Simulation summary

At the PET-MAD-S 1.6 (machine-learned potential) level, Zn3SnTe4 (Pm-3m) shows a bulk elastic modulus of 55 GPa.